When tetragonal WMo intermetallic in P4/nmm, tetragonal is calculated with r2SCAN, the basal-plane ρ_e-ph at room temperature is 6.383 micro-ohm cm, the c-axis resistivity due to electron-phonon scattering at room temperature is 6.366 micro-ohm cm, the dimensionless electron–phonon coupling λ_el-ph is 0.320 and the electron mean free path (EMFP) at room temperature is 14.91 nm.
When γ-vanadium dihydride in Fm-3m, cubic (-1.5% biaxial strain in the (001) plane) is calculated with r2SCAN, the basal-plane ρ_e-ph at room temperature is 14.64 micro-ohm cm, the c-axis resistivity due to electron-phonon scattering at room temperature is 12.34 micro-ohm cm, the dimensionless electron–phonon coupling λ_el-ph is 0.355 and the electron mean free path (EMFP) at room temperature is 5.201 nm.